r²SCAN run on Ca₃Si₂Se₆(111̄) surface (C2/m) finished: surface energy = 0.48 J/m2